First-principles data

Within GGA-PBE, hcp Ag (P63/mmc) is found to have an in-plane ρλ product of 8.419 10⁻¹⁶ Ω m² and an out-of-plane (c-axis) ρλ product of 9.060 10⁻¹⁶ Ω m².
PbSn (I-4m2) was studied in rSCAN (remark: doubtful: it includes the strain energy of another functional's geometry), where its E_form equals 0.1 eV/atom.
Within GGA-PBE, Sr3FeWO7 (I4mm) (shear strain of +5.4% between the [001] and [110] directions) is found to have a mean NN distance of 2.094 angstrom, a shortest O–neighbor distance in the first coordination shell of 1.869 angstrom and a longest O–X distance (X = first-shell neighbor) of 2.037 angstrom.
Within vdW-DF, Nb2Mo2CO3 (P3m1) is found to have a V/N of 12 Å3/atom.
Measurements on unstrained WSe2 (2H, P63/mmc) find a = 3.286 Å and a density of 9.4 g/cm³. 2H-tungsten(IV) selenide (+3.6% (0001) biaxial strain) was studied in PBE+D3(BJ), where its a equals 3.399 angstrom, its c-axis lattice parameter equals 12.62 angstrom, its mass density equals 8.990 g/cc, its mean NN distance equals 2.560 angstrom, its shortest Se–neighbor distance in the first coordination shell equals 2.560 angstrom and its longest Se–X distance (X = first-shell neighbor) equals 2.560 angstrom.
Pd2Mg3 (P-3m1) was studied in GGA-PBEsol, where its V/N equals 18 Å3/atom.
Mg2LaTe3F (P-6m2) (+1.6% (0001) biaxial strain) was studied in GGA-PBEsol (remark: without LO-TO splitting), where its top zone-centre optical mode equals 276 cm⁻¹.
Within GGA-PBEsol, ordered Cd0.5Hg0.5S (Pmn21) is found to have a V/N of 25 Å3/atom.
Experiment gives GaN (P63mc) a band gap of 3.36 eV (bulk). Within PBE+D2, GaN (P63/mmc) is found to have a calculated Eg^dir of 1.331 eV.
β-trisilicon tetranitride ((0001) biaxial strain, ε∥ = +1.6%, ε⊥ = 0) was studied in GGA-PBEsol, where its energy difference ΔE with respect to the unstrained lattice equals 9.528 meV atom⁻¹ and its mean biaxial stress (tension positive) equals 9.059 GPa.
ordered Hf0.5Ti0.5O2 (P63) was studied in PBE+U, where its calculated Eg^dir equals 4.418 eV.
Within GGA-PBE, SnO2 (P3221) is found to have a lowest Γ-point phonon frequency excluding acoustic modes (imaginary reported as negative) of 95.95 cm⁻¹.
A sheet of Al2SeS (on the lattice of Ga2SeS) was studied in HSE06, where its calculated band gap Eg equals 2.8 eV.
tetragonal Ruddlesden-Popper Sr3Hf2O7 (I4/mmm) (at 2.5 GPa) was studied in GGA-PBEsol, where its calculated band gap Eg equals 3.6 eV.
Within SevenNet-0 (machine-learned potential), RuCuAl2 (P4/mmm) is found to have a C44 of 40.13 GPa, a Hill-averaged Poisson ratio of 0.388, a longitudinal wave velocity of the polycrystalline aggregate of 5.644 km s⁻¹, a polycrystalline shear wave velocity of 2.417 km s⁻¹ and a θD from the mean sound velocity of 342.3 K.
Cs2PtC2 (P-3m1) (uniaxial [0001] strain of +4.5%, laterally clamped) was studied in GGA-PBEsol, where its energy difference ΔE with respect to the unstrained lattice equals 43.95 meV atom⁻¹ and its stress along the uniaxial loading direction (positive for tension) equals 10.22 GPa.